compound & symmetry & system & theory & remark & energy of substitution [eV] \\
\hline
orthorhombic Mg$_2$GaSbN$_4$ & Pmn2$_1$ & Co-on-Ga substitution, 1 in every 4 substituted & r2SCAN & - & 2.35 \\
α-PbO2-type titanium dioxide & - & La-on-Ti substitution, 1 in every 8 substituted & r2SCAN+D3(BJ)-ATM & - & 2.83 \\
Al4NP3 & R3m & As substituting for P (site 3 of 3), 1 in 12 & LDA & doubtful: it includes the strain energy of another functional's geometry & 0.51 \\
trigonal Pt$_2$AuZn$_7$ & P3m1 & Ni-on-Pt substitution (8-fold site), 1 in every 6 substituted & HSE06 & - & 1.61 \\
eta2-AlCu & C2/m & Ni substituting for Cu (site 2 of 3), 1 in 15 & PBEsol & - & -0.90 \\
W3ReSSe7 & P1 & V substituting for W (next to 2 S and 4 Se), 1 in 6 & PET-OMAD-S (machine-learned potential) & doubtful: it includes the strain energy of another functional's geometry & -0.64 \\
monoclinic ZrCu$_7$Al$_5$ & Cm & Zn-on-Al substitution (next to 5 Al, 8 Cu and 1 Zr), 1 in every 10 substituted & LDA & doubtful: it includes the strain energy of another functional's geometry & 0.52 \\
monoclinic Ti$_3$B$_4$ & C2/m & Ga-on-B substitution (3-fold site), 1 in every 20 substituted & MACE-MPA-0 (machine-learned potential) & - & 3.94 \\
triclinic PbSnSTe & P$\bar{1}$ & As-on-Te substitution (next to 4 Pb and 2 Sn), 1 in every 8 substituted & LDA & doubtful: it includes the strain energy of another functional's geometry & 0.72 \\
CsB3H3 & Fm-3m & Al substituting for B, 1 in 24 & rSCAN & doubtful: it includes the strain energy of another functional's geometry & 1.95 \\
Nb2V3Al & R-3m & Mo substituting for V, 1 in 12 & PBEsol & - & -0.19 \\
L12 NbRu$_3$ & Pm$\bar{3}$m & Li-on-Ru substitution, 1 in every 24 substituted & HSE06 & - & 0.93 \\